Computed values

wolframite-type GaTaO4 (P2/c, #13) was studied in MACE-MPA-0 (machine-learned potential), where its bulk modulus equals 185 GPa.

Within DFT-PBEsol, Cd5HgZn2S8 (P3m1, #156) is found to have a bulk modulus of 64 GPa.

TaNbC2 (I4_1/amd, #141) was studied in DFT-PBEsol, where its bulk modulus equals 333 GPa.

Within PET-OMat-S (machine-learned potential), Zr3Zn (Pm-3m, #221) is found to have a bulk modulus of 83 GPa.

K2LaBiTe4 (P2/m, #10) was studied in DFT-PBEsol, where its bulk modulus equals 27 GPa.

CrCo5 (P-62m) was studied in DFT-PBEsol (remark: doubtful), where its bulk modulus equals 245 GPa.

RuAs4 (P-1, #2) was studied in SevenNet-l3i5 (machine-learned potential), where its bulk modulus equals 107 GPa.

Within DFT-PBEsol, LaY2Ga (Pmm2, #25) is found to have a bulk modulus of 40 GPa.

Within DFT-PBEsol, Ti2PdN (R-3m, #166) is found to have a bulk modulus of 203 GPa.

Within DFT-PBEsol, CsRbCd2P2 (P-3m1, #164) is found to have a bulk modulus of 32 GPa.

Within DFT-PBEsol, SrSnF6 (R-3) is found to have a bulk modulus of 44 GPa.

Within MACE-MPA-0 (machine-learned potential), BaSrBi2O2Te3 (Cm, #8) is found to have a bulk modulus of 28 GPa.

Within SevenNet-0 (machine-learned potential), W2Cu (P-3m1) is found to have a bulk modulus of 253 GPa.

Within DFT-r2SCAN, YInSe3 (P21/m) is found to have a bulk modulus of 25 GPa.

Within DFT (LDA), K2AlInTe4 (I-42m) is found to have a bulk modulus of 24 GPa.

RbCdInI6 (P312, #149) was studied in DFT-PBEsol, where its bulk modulus equals 11 GPa.

Within DFT-PBEsol, GaInS2 (R3m, #160) is found to have a bulk modulus of 58 GPa.

Sn2GeSiO8 (Cmmm, #65) was studied in DFT-PBEsol, where its bulk modulus equals 226 GPa.

Within MACE-MPA-0 (machine-learned potential), AlGeTe2 (R-3m, #166) is found to have a bulk modulus of 48 GPa.

MgAgPdAu (Pmmm, #47) was studied in DFT-PBEsol, where its bulk modulus equals 131 GPa.

Within PBEsol+D3, MgZnSe2 (I-42d, #122) is found to have a bulk modulus of 63 GPa.

Cs2Sn2Te5S (P1, #1) was studied in DFT-PBEsol, where its bulk modulus equals 12 GPa.

Within PET-MAD-S 1.6+D3(BJ) (machine-learned potential), HgI2Br (P1) is found to have a bulk modulus of 10 GPa.

InGa3S4Te2 (P1) was studied in DFT-HSE06, where its bulk modulus equals 26 GPa.

Within PET-OMAD-S (machine-learned potential), InGa4AsN3Sb (Cm, #8) is found to have a bulk modulus of 99 GPa.

CaMgS2 (P4/mmm) was studied in PET-MAD-S 1.6 (machine-learned potential), where its bulk modulus equals 68 GPa.

ZrMoNbN3 (P3m1, #156) was studied in DFT-PBEsol, where its bulk modulus equals 316 GPa.

In2SrCl2Br2 (C2/m, #12) was studied in rVV10, where its bulk modulus equals 20 GPa.

Within SevenNet-l3i5 (machine-learned potential), TaNb2Rh3 (P4/mmm) is found to have a bulk modulus of 231 GPa.

BaYCa2Pt (P4/mmm, #123) was studied in DFT-PBEsol, where its bulk modulus equals 35 GPa.

Within DFT-PBEsol, Mg3Zr (P4/mmm) is found to have a bulk modulus of 53 GPa.

Within PET-OMat-S (machine-learned potential), Cu3NiAl8 (Pm-3m, #221) is found to have a bulk modulus of 93 GPa.